First-principles data

PdAg6Au5 [Immm] by DFT (r2SCAN) -> ħω_p (intraband, unscreened) 7.19 eV, minimum Drude plasma frequency over polarization directions 7.06 eV, quasi-static Q_LSPR (−ε1/ε2) at 633 nm 1.9, solar absorptivity of the opaque material 22 %, visible transmittance T_vis at a film thickness of 10 nm 46 %, spectral extent of optical hyperbolicity 0.00 eV
BaNiSi2 [#166] by DFT (r2SCAN) -> occupation n_5p per Ba atom 5.9, occupied Ba 5p band center relative to the Fermi level -13.60 eV, occupation n_3d per Ni atom 8.9, occupied Ni 3d band center relative to the Fermi level -2.36 eV, occupation n_3p per Si atom 3.2, occupied Si 3p band center relative to the Fermi level -3.42 eV